Relaxed structures from a DFT study of ZrCp(NMe2)3 adsorbed on fluorinated bixbyite In2O3(111), with 3.4 bridging F per nm²

They can include metastable forms and reference structures, such as a clean host or a free molecule. Learned potentials proposed many of the starting structures, and made any amorphous part.

A slab (C11F12H23In48N3O66Zr), relaxed in r2SCAN+rVV10 with the first 43 atoms held:
164
Lattice="14.3236 0 0 -7.1618 12.4046 0 0 0 33" pbc="T T F"
F 4.151 0.143 5.001
F 12.12 3.526 5
F 5.206 8.733 5
F -0.077 6.39 5.285
F 1.662 9.144 5.285
F -1.592 9.274 5.285
O 3.451 6.006 5.653
O -3.689 6.41 5.653
O 0.231 12.391 5.653
O 8.844 3.03 5.839
O 5.36 3.228 5.839
O 7.274 6.145 5.839
O 10.521 0.148 5.889
O 2.026 3.216 5.889
O 8.93 9.039 5.889
In -1.907 5.341 6.19
In 3.485 8.084 6.189
In -1.586 11.382 6.19
In 3.672 1.929 6.34
In 7.034 1.99 6.258
In 10.812 2.217 6.339
In 9.079 5.097 6.258
In 5.365 5.315 6.258
In 6.994 8.256 6.339
In -0.003 8.269 6.433
In 1.715 5.209 6.535
In -3.512 8.311 6.535
In 1.789 11.287 6.535
In 0.351 2.24 6.654
In -5.401 10.977 6.654
In 5.042 11.591 6.654
O 1.878 0.639 6.799
O 12.827 1.309 6.797
O 6.772 10.455 6.797
O -0.246 4.362 7.107
O 3.502 10.012 7.106
O -3.265 10.432 7.107
O 5.278 0.785 7.202
O 11.001 4.179 7.202
O 5.2 7.438 7.201
O -1.668 7.31 7.318
O 1.661 7.307 7.317
O -0.001 10.191 7.318
O 7.291 2.256 8.334
O 5.409 4.937 8.336
O 8.706 5.202 8.319
O 10.546 1.851 8.535
O 7.45 8.211 8.525
O 3.474 2.35 8.572
O 1.934 4.869 8.739
O -3.903 8.276 8.702
O 1.963 11.664 8.698
O 0.298 2.03 8.844
O -5.567 11.133 8.832
O 5.264 11.645 8.82
In 12.539 1.351 9.128
In 6.876 10.173 9.13
In 2.053 0.867 9.163
In 5.399 1.306 9.207
In 10.495 4.043 9.205
In 5.572 7.056 9.194
In 7.142 4.146 9.349
In -3.58 10.307 9.29
In 3.575 10.342 9.289
In 0.016 4.147 9.379
In 8.902 6.977 9.447
In 8.744 1.215 9.46
In 1.754 6.917 9.49
In -2.042 7.365 9.484
In 0.27 10.503 9.459
In 3.792 4.216 9.565
O 1.905 9.036 9.736
O -1.598 9.518 9.773
O -1.91 3.385 9.923
O -0.308 6.217 9.864
O 5.178 9.031 9.922
O -3.264 12.344 9.89
O 6.855 0.07 10.123
O 10.814 5.93 10.093
O 3.786 6.407 10.121
O 5.559 3.083 10.383
O 8.873 3.336 10.377
O 6.998 6.033 10.375
O 1.657 0.95 11.323
O 12.613 0.923 11.25
O 7.173 10.453 11.269
O 9.107 0.857 11.464
O 9.022 7.476 11.455
O -3.885 10.181 11.497
O 3.624 10.678 11.473
O 0.288 3.923 11.671
O 3.27 4.144 11.665
O 1.546 7.005 11.716
O -1.89 7.617 11.823
O 0.394 10.237 11.755
In 2.121 9.107 11.912
In -1.742 9.665 11.946
In -3.638 12.275 12.033
In -1.709 3.028 12.066
In 5.376 9.424 12.083
In 7.136 12.369 12.106
In -0.314 6.072 12.182
In 7.317 0.011 12.308
In 3.6 6.169 12.279
In 10.633 6.326 12.277
In 10.827 0.175 12.416
In 8.741 9.289 12.445
In 8.974 2.954 12.454
In 5.278 3.189 12.456
In 7.309 6.294 12.45
In 1.916 2.82 12.613
O -2.106 5.008 12.65
O 3.803 1.741 12.818
O 3.806 8.214 12.787
O -1.758 11.567 12.771
O 7.069 2.12 12.895
O 8.962 5.044 12.892
O 5.508 5.261 12.899
O 10.895 2.229 13.027
O 6.92 8.309 13.012
F -0.116 1.746 13.297
F -5.583 11.37 13.326
F 5.489 11.463 13.303
F 1.949 11.884 13.63
F -4.184 8.129 13.663
H 0.065 8.628 13.679
F 2.399 5.635 14.019
H 1.613 7.889 14.188
H -0.959 4.095 14.41
C 0.554 7.985 14.43
N -0.089 6.666 14.497
H -1.975 7.664 14.462
H 4.012 4.092 14.758
H 4.047 2.306 14.873
N 2.095 3.156 14.919
H -2.038 5.987 15
C -1.444 6.895 15.037
H 2.155 1.044 15.203
H -1.308 2.552 15.222
C 3.549 3.215 15.217
C -1.278 3.639 15.359
H 0.467 8.53 15.376
H 0.566 1.777 15.46
H 12.013 3.982 15.507
C 1.63 1.926 15.594
Zr 1.142 5.146 15.667
H -1.397 7.244 16.077
H 2.983 7.725 16.074
H 3.706 3.277 16.299
N -0.405 4.046 16.44
H 1.844 1.981 16.669
H 4.124 5.414 16.699
C 2.563 6.98 16.733
C 3.162 5.746 17.054
C 1.315 7.04 17.392
H 0.607 7.854 17.355
H -0.918 2.32 17.518
C -0.815 3.404 17.667
C 2.282 5.035 17.909
H -1.793 3.774 18.007
C 1.145 5.847 18.122
H 2.451 4.053 18.326
H -0.09 3.559 18.463
H 0.284 5.605 18.722

A slab (C11F12H23In48N3O66Zr), relaxed in r2SCAN+rVV10 with the first 43 atoms held:
164
Lattice="14.3236 0 0 -7.1618 12.4046 0 0 0 33" pbc="T T F"
F 4.151 0.143 5.001
F 12.12 3.526 5
F 5.206 8.733 5
F -0.077 6.39 5.285
F 1.662 9.144 5.285
F -1.592 9.274 5.285
O 3.451 6.006 5.653
O -3.689 6.41 5.653
O 0.231 12.391 5.653
O 8.844 3.03 5.839
O 5.36 3.228 5.839
O 7.274 6.145 5.839
O 10.521 0.148 5.889
O 2.026 3.216 5.889
O 8.93 9.039 5.889
In -1.907 5.341 6.19
In 3.485 8.084 6.189
In -1.586 11.382 6.19
In 3.672 1.929 6.34
In 7.034 1.99 6.258
In 10.812 2.217 6.339
In 9.079 5.097 6.258
In 5.365 5.315 6.258
In 6.994 8.256 6.339
In -0.003 8.269 6.433
In 1.715 5.209 6.535
In -3.512 8.311 6.535
In 1.789 11.287 6.535
In 0.351 2.24 6.654
In -5.401 10.977 6.654
In 5.042 11.591 6.654
O 1.878 0.639 6.799
O 12.827 1.309 6.797
O 6.772 10.455 6.797
O -0.246 4.362 7.107
O 3.502 10.012 7.106
O -3.265 10.432 7.107
O 5.278 0.785 7.202
O 11.001 4.179 7.202
O 5.2 7.438 7.201
O -1.668 7.31 7.318
O 1.661 7.307 7.317
O -0.001 10.191 7.318
O 7.31 2.259 8.319
O 5.459 4.958 8.333
O 8.725 5.241 8.331
O 10.545 1.843 8.526
O 3.487 2.34 8.537
O 7.454 8.22 8.569
O 1.954 4.868 8.699
O -3.916 8.293 8.735
O 1.951 11.644 8.702
O 0.287 2.022 8.822
O -5.557 11.128 8.848
O 5.261 11.656 8.834
In 2.059 0.866 9.137
In 12.532 1.36 9.135
In 5.406 1.291 9.206
In 10.482 4.044 9.193
In 5.586 7.072 9.207
In 6.883 10.192 9.164
In 0.003 4.134 9.293
In 7.172 4.14 9.347
In 3.551 10.348 9.29
In 8.748 1.204 9.447
In -3.581 10.313 9.386
In 3.836 4.219 9.463
In 1.794 6.915 9.459
In 8.91 7.004 9.546
In -2.049 7.421 9.482
In 0.234 10.488 9.483
O -0.288 6.231 9.739
O 1.885 9.021 9.767
O -1.935 3.402 9.927
O 5.161 9.058 9.89
O -1.627 9.555 9.864
O -3.277 12.362 9.938
O 6.879 0.076 10.097
O 10.814 5.919 10.107
O 3.788 6.431 10.129
O 5.605 3.05 10.378
O 8.881 3.327 10.377
O 7.046 6.039 10.375
O 1.652 1.022 11.254
O 12.631 0.965 11.274
O 7.158 10.496 11.338
O 9.124 0.852 11.453
O 0.26 3.926 11.487
O 3.337 4.086 11.464
O 3.598 10.674 11.498
O 9.106 7.492 11.637
O -1.873 7.547 11.701
O -3.905 10.186 11.671
O 1.493 6.951 11.768
O 0.381 10.247 11.776
In -0.343 6.01 11.923
In 2.071 9.077 11.941
In 5.278 9.404 12.033
In -0.012 0.043 12.119
In -1.699 3.039 12.088
In -3.678 12.357 12.09
In -1.733 9.622 12.188
In 7.316 0.033 12.273
In 3.504 6.058 12.314
In 10.698 6.225 12.256
In 10.834 0.187 12.444
In 1.895 2.934 12.423
In 7.277 6.219 12.449
In 8.958 2.927 12.451
In 5.226 3.15 12.456
In 8.633 9.319 12.577
O -1.774 11.705 12.717
O -1.978 5.011 12.792
O 3.722 8.141 12.775
O 6.75 8.209 12.794
O 7.048 2.121 12.888
O 8.974 5.011 12.895
O 5.455 5.212 12.895
O 3.645 1.849 13.031
O 10.894 2.255 13.016
F 0.02 1.916 13.315
F 5.477 11.564 13.33
F -5.543 11.678 13.319
F 2.152 4.771 13.632
F 1.964 11.971 13.661
F -3.512 7.83 13.903
H 0.223 7.66 13.989
H -1.42 7.003 14.21
H 0.708 9.857 14.161
N -1.266 9.118 14.438
C -0.72 7.755 14.558
H 8.954 6.929 14.743
N 8.725 9.067 14.844
C -0.151 9.99 14.83
H -0.424 11.04 14.794
H 7.272 7.514 14.875
H 6.681 9.615 14.932
H -2.279 12.1 15.011
C 8.306 7.681 15.191
H 7.792 10.957 15.216
H -2.817 6.211 15.353
C 7.633 9.9 15.393
Zr -3.342 9.152 15.53
H -4.876 11.911 15.466
H -0.455 7.522 15.598
H 0.211 9.746 15.835
C -2.729 11.602 15.859
C -4.112 11.483 16.091
H 8.341 7.544 16.277
H 10.263 5.618 16.449
C -3.156 6.236 16.383
H 7.524 9.73 16.47
N -3.425 7.593 16.864
C -2.059 10.925 16.906
H -2.384 5.757 16.999
H -0.994 10.847 17.04
C -4.298 10.724 17.276
H -5.245 10.467 17.724
C -3.023 10.404 17.783
C -3.88 7.479 18.239
H 9.676 6.698 18.316
H -4.319 8.402 18.605
H -2.805 9.844 18.677
H -3.062 7.187 18.913

A slab (C11F12H23In48N3O66Zr), relaxed in r2SCAN+rVV10 with the first 43 atoms held:
164
Lattice="14.3236 0 0 -7.1618 12.4046 0 0 0 33" pbc="T T F"
F 4.151 0.143 5.001
F 12.12 3.526 5
F 5.206 8.733 5
F -0.077 6.39 5.285
F 1.662 9.144 5.285
F -1.592 9.274 5.285
O 3.451 6.006 5.653
O -3.689 6.41 5.653
O 0.231 12.391 5.653
O 8.844 3.03 5.839
O 5.36 3.228 5.839
O 7.274 6.145 5.839
O 10.521 0.148 5.889
O 2.026 3.216 5.889
O 8.93 9.039 5.889
In -1.907 5.341 6.19
In 3.485 8.084 6.189
In -1.586 11.382 6.19
In 3.672 1.929 6.34
In 7.034 1.99 6.258
In 10.812 2.217 6.339
In 9.079 5.097 6.258
In 5.365 5.315 6.258
In 6.994 8.256 6.339
In -0.003 8.269 6.433
In 1.715 5.209 6.535
In -3.512 8.311 6.535
In 1.789 11.287 6.535
In 0.351 2.24 6.654
In -5.401 10.977 6.654
In 5.042 11.591 6.654
O 1.878 0.639 6.799
O 12.827 1.309 6.797
O 6.772 10.455 6.797
O -0.246 4.362 7.107
O 3.502 10.012 7.106
O -3.265 10.432 7.107
O 5.278 0.785 7.202
O 11.001 4.179 7.202
O 5.2 7.438 7.201
O -1.668 7.31 7.318
O 1.661 7.307 7.317
O -0.001 10.191 7.318
O 7.309 2.273 8.305
O 5.478 4.958 8.33
O 8.756 5.264 8.349
O 10.573 1.834 8.504
O 3.482 2.363 8.52
O 7.464 8.223 8.556
O 1.902 4.895 8.727
O -3.912 8.287 8.719
O 1.969 11.611 8.693
O 0.3 2.048 8.834
O -5.553 11.123 8.832
O 5.263 11.649 8.828
In 2.053 0.87 9.108
In 12.552 1.353 9.12
In 6.881 10.191 9.143
In 5.429 1.301 9.196
In 10.51 4.072 9.207
In 5.577 7.08 9.198
In 3.565 10.332 9.3
In 8.768 1.184 9.38
In -0.012 4.184 9.376
In 3.829 4.234 9.432
In 7.191 4.154 9.36
In -2.066 7.36 9.42
In -3.559 10.314 9.357
In 1.738 6.915 9.513
In 0.229 10.439 9.502
In 8.91 7.016 9.562
O 1.877 9.021 9.781
O -3.276 12.38 9.847
O -1.922 3.388 9.908
O 5.179 9.048 9.922
O 6.909 0.035 10.016
O -0.36 6.285 9.957
O -1.629 9.402 9.986
O 3.774 6.43 10.091
O 10.847 5.966 10.188
O 8.909 3.277 10.302
O 5.631 3.05 10.369
O 7.029 6.08 10.378
O 12.656 0.94 11.265
O 1.649 0.98 11.262
O 7.159 10.487 11.287
O 9.152 0.819 11.39
O 3.356 4.069 11.423
O -3.915 10.28 11.548
O 3.619 10.653 11.502
O 0.275 3.949 11.57
O 9.114 7.498 11.634
O 1.533 6.949 11.776
O 0.377 10.215 11.847
In 3.473 0.023 12.003
In 2.109 9.069 11.956
In -1.685 2.998 12.063
In 5.352 9.411 12.083
In 7.366 0.026 12.217
In 14.315 0.006 12.152
In -0.326 6.071 12.335
In 3.536 6.057 12.264
In -1.817 9.764 12.257
In 10.848 0.163 12.424
In 1.91 2.939 12.407
In 8.948 2.858 12.372
In 5.245 3.152 12.441
In 10.583 6.141 12.408
O -1.762 11.867 12.423
In 7.237 6.29 12.458
In 8.719 9.375 12.464
O -2.055 4.926 12.661
O 8.807 4.909 12.664
O -1.949 7.684 12.728
O 3.804 8.134 12.753
O 7.049 2.087 12.86
O 5.455 5.23 12.877
O 3.637 1.872 13.027
O 10.884 2.216 12.995
O 6.907 8.323 13.002
F 0.034 1.865 13.328
F 5.488 11.502 13.319
F -5.665 11.442 13.372
F 2.337 4.756 13.632
F 1.986 11.96 13.633
H 0.699 8.369 13.995
F -4.125 8.778 14.011
H 0.309 10.165 14.324
H 1.805 7.055 14.438
H 8.574 7.397 14.516
H -2.63 11.938 14.546
N -0.267 6.598 14.595
N -1.813 9.986 14.576
H 10.221 4.177 14.663
N 10.385 6.292 14.691
C 0.858 7.54 14.691
H 8.385 5.65 14.849
H -3.823 10.651 14.837
H -0.517 11.642 14.766
C -0.501 10.558 14.929
Zr -2.285 7.785 14.962
C -2.809 10.977 15.036
H -2.519 4.771 15.083
H 1.017 4.99 15.088
C 8.984 6.544 15.051
C 10.744 4.965 15.212
H -0.695 4.68 15.399
C 0.087 5.438 15.436
H 0.972 7.976 15.688
H -0.23 10.411 15.98
H 8.859 6.774 16.113
H -2.718 11.161 16.112
H 10.483 4.864 16.271
H 0.237 5.731 16.481
C -3.312 8.591 17.215
C -1.961 9.003 17.24
H -4.176 9.236 17.161
C -1.997 6.728 17.337
C -3.32 7.188 17.325
C -1.148 7.861 17.291
H -1.614 10.02 17.251
H -1.692 5.698 17.418
H 10.131 6.565 17.401
H -0.072 7.854 17.358
